Calculated properties

compound  symmetry  functional  result
Pd4ZnAl3  R-3m  DFT (r2SCAN)  theoretical density 8.41 g/cm^3; E_hull (compound itself excluded from the hull) 21 meV/atom; E_coh 4.40 eV atom⁻¹; DOS(EF) 0.33 per eV per atom
TbRh3Sn2  P-3m1  DFT-PBEsol  theoretical density 11.05 g/cm^3; E_hull (compound itself excluded from the hull) 62 meV/atom; DOS(EF) 0.65 per eV per atom